{"compound": "α-AgGaO2", "space_group": "R-3m", "system": "Cr substituting for Ga, 14.3% Cr", "method": "HLE16", "net spin moment of the cell [μB]": 3.001, "largest spin moment on one atom [μB]": 3.282}
{"compound": "Al₅In₂P₄As₃", "space_group": "#160", "system": "neutral In monovacancy (site 2 of 2), 42-atom cell", "method": "MS1", "remark": "doubtful", "net spin moment of the cell [μB]": 0.996}
{"compound": "Cu₂NaKTe₂", "space_group": "#164", "system": "substitutional Sb on the Te site, 1 in 8", "method": "BEEF-vdW", "remark": "doubtful", "net spin moment of the cell [μB]": 0.367, "largest spin moment on one atom [μB]": 0.037}
{"compound": "Li5PS", "space_group": "P4/mmm", "system": "C substituting for P, 1 in 8", "method": "r²SCAN+D3(BJ)-ATM", "net spin moment of the cell [μB]": 1, "largest spin moment on one atom [μB]": 0.478}
{"compound": "CaC4O4", "space_group": "I41/amd", "system": "neutral C vacancy (2-fold site), 36-atom cell", "method": "vdW-DF", "net spin moment of the cell [μB]": 2, "largest spin moment on one atom [μB]": 1.184}
{"compound": "SnMn₃C", "space_group": "#221", "system": "substitutional Ge on the C site, 1 in 8", "method": "DFT-LDA", "remark": "doubtful", "net spin moment of the cell [μB]": 66.67}
{"compound": "Bi₄SnS₇", "space_group": "#164", "system": "substitutional As on the S site (site 2 of 4), 1 in 21", "method": "optB86b-vdW", "remark": "doubtful", "net spin moment of the cell [μB]": 0.489, "largest spin moment on one atom [μB]": 0.094}
{"compound": "Ag₃PSe₄", "space_group": "#31", "system": "substitutional Si on the Se site (site 1 of 3), 12.5% Si", "method": "r2SCAN meta-GGA", "remark": "doubtful", "net spin moment of the cell [μB]": 0.373, "largest spin moment on one atom [μB]": 0.105}
{"compound": "2H-WS₂", "system": "substitutional Pb on the W site, 1 in 8", "method": "r²SCAN+rVV10", "remark": "doubtful: the moment doesn't fit the electron count, so bands are partly filled on this k-mesh", "net spin moment of the cell [μB]": 1.019, "largest spin moment on one atom [μB]": 0.185}
{"compound": "Fe₂Ba₂OS₂F₂", "space_group": "#139", "system": "neutral O monovacancy, 36-atom cell", "method": "HISS", "net spin moment of the cell [μB]": 32, "largest spin moment on one atom [μB]": 3.602}
{"compound": "TiSn4S5Se5", "system": "Bi substituting for S (site 1 of 5) in a sheet, 1 in 10", "method": "HSE06 hybrid DFT", "remark": "doubtful", "net spin moment of the cell [μB]": 0.000, "largest spin moment on one atom [μB]": 0.000}
{"compound": "CuRb₂Cl₂Br₂", "space_group": "#14", "system": "substitutional Ga on the Cu site, 1 in 4", "method": "Hartree-Fock", "remark": "doubtful", "net spin moment of the cell [μB]": 2, "largest spin moment on one atom [μB]": 0.917}
{"compound": "MnCrIn₂O₆", "space_group": "#1", "system": "substitutional S on the O site (site 4 of 6), 1 in 18", "method": "DFT (PBEsol)", "net spin moment of the cell [μB]": 21, "largest spin moment on one atom [μB]": 3.418}
{"compound": "Cu2ZnSiSe3Te", "space_group": "Cm", "system": "neutral Cu-on-Te antisite, 32-atom cell", "method": "r2SCAN meta-GGA", "remark": "doubtful", "net spin moment of the cell [μB]": 0.333, "largest spin moment on one atom [μB]": 0.042}
{"compound": "chalcopyrite CuGaSe2", "space_group": "I-42d", "system": "Na substituting for Ga, 1 in 10", "method": "r2SCAN meta-GGA", "remark": "doubtful: the moment doesn't fit the electron count, so bands are partly filled on this k-mesh", "net spin moment of the cell [μB]": 1.177, "largest spin moment on one atom [μB]": 0.065}
{"compound": "VTa₂O₆", "space_group": "#12", "system": "substitutional S on the O site (next to 1 Ta), 1 in 24", "method": "r²SCAN+D3(BJ)", "net spin moment of the cell [μB]": 12, "largest spin moment on one atom [μB]": 2.385}
{"compound": "hexagonal perovskite Ta₄Ba₅O₁₅", "system": "substitutional Cd on the Ta site (3-fold site), 1 in 4", "method": "mBEEF", "net spin moment of the cell [μB]": 3.003, "largest spin moment on one atom [μB]": 0.853}
{"compound": "LiLa2FeO6", "space_group": "R-3", "system": "Ti substituting for La, 1 in 8", "method": "MS0", "remark": "not the ground state", "net spin moment of the cell [μB]": 11, "largest spin moment on one atom [μB]": 2.321}
{"compound": "In₂Ba₂O₅", "space_group": "#25", "system": "neutral In monovacancy (6-fold site), 36-atom cell", "method": "PBEsol+D3(BJ)", "remark": "doubtful: the moment doesn't fit the electron count, so bands are partly filled on this k-mesh", "net spin moment of the cell [μB]": 2.556, "largest spin moment on one atom [μB]": 0.446}
{"compound": "Ga₆NP₅", "space_group": "#156", "system": "neutral P monovacancy (site 5 of 5), 48-atom cell", "method": "PBEsol+D3(BJ)", "remark": "doubtful", "net spin moment of the cell [μB]": 0.333, "largest spin moment on one atom [μB]": 0.072}
{"compound": "CaGeO₃ perovskite", "space_group": "#62", "system": "substitutional Cu on the Ca site, 1 in 8", "method": "DFT-LDA", "remark": "doubtful: the run may have ended in a false, metastable or unconverged electronic or spin state", "net spin moment of the cell [μB]": 0.000, "largest spin moment on one atom [μB]": 0.000}
{"compound": "Na₃AsSe₃", "space_group": "#161", "system": "substitutional Sn on the As site, 1 in 4", "method": "r2SCAN meta-GGA", "net spin moment of the cell [μB]": 0.999, "largest spin moment on one atom [μB]": 0.232}
{"compound": "AlGa₃In₂N₆", "space_group": "#146", "system": "substitutional C on the N site (site 4 of 4), 1 in 12", "method": "DFT (PBEsol)", "remark": "doubtful: the moment doesn't fit the electron count, so bands are partly filled on this k-mesh", "net spin moment of the cell [μB]": 0.822, "largest spin moment on one atom [μB]": 0.178}
{"compound": "WCaO₄", "space_group": "#15", "system": "substitutional Zr on the Ca site, 1 in 4", "method": "r²SCAN+D3(BJ)", "remark": "doubtful: the moment doesn't fit the electron count, so bands are partly filled on this k-mesh", "net spin moment of the cell [μB]": 1.261, "largest spin moment on one atom [μB]": 0.471}
{"compound": "InSb", "space_group": "#156", "system": "substitutional Re on the In site, 1 in 18", "method": "r2SCAN meta-GGA", "remark": "doubtful: the moment doesn't fit the electron count, so bands are partly filled on this k-mesh", "net spin moment of the cell [μB]": 0.750, "largest spin moment on one atom [μB]": 0.437}
{"compound": "InAl5PAs5", "space_group": "P3m1", "system": "Cd substituting for In, 1 in 4", "method": "r2SCAN meta-GGA", "remark": "doubtful: the moment doesn't fit the electron count, so bands are partly filled on this k-mesh", "net spin moment of the cell [μB]": 0.556, "largest spin moment on one atom [μB]": 0.092}
{"compound": "Ga₂InAs₂Sb", "space_group": "#119", "system": "substitutional Mg on the Ga site, 1 in 10", "method": "DFT (PBEsol)", "remark": "doubtful", "net spin moment of the cell [μB]": 0.213, "largest spin moment on one atom [μB]": 0.025}
{"compound": "AuPd₇", "space_group": "#225", "system": "substitutional Ni on the Pd site (next to 2 Au and 10 Pd), 1 in 28", "method": "MS1", "remark": "doubtful", "net spin moment of the cell [μB]": 11.71}
{"compound": "UCaLiF₈", "space_group": "#82", "system": "substitutional O on the F site (3-fold site), 6.25% O", "method": "AM05+U+SOC", "remark": "doubtful", "net spin moment of the cell [μB]": 0.380, "largest spin moment on one atom [μB]": 0.395, "largest orbital moment on one atom, in size [μB]": 0.509}
{"compound": "In₄P₂AsSb", "space_group": "#6", "system": "neutral P monovacancy (site 4 of 4), 32-atom cell", "method": "r2SCAN meta-GGA", "remark": "doubtful", "net spin moment of the cell [μB]": 0.444, "largest spin moment on one atom [μB]": 0.046}
{"compound": "orthorhombic SnSrO₃", "space_group": "#62", "system": "substitutional Fe on the Sn site, 1 in 8", "method": "vdW-DF-cx", "net spin moment of the cell [μB]": 4, "largest spin moment on one atom [μB]": 3.138}
{"compound": "InMnVF6", "space_group": "P312", "system": "neutral Mn interstitial, 27-atom cell", "method": "r²SCAN+rVV10", "net spin moment of the cell [μB]": 28, "largest spin moment on one atom [μB]": 4.502}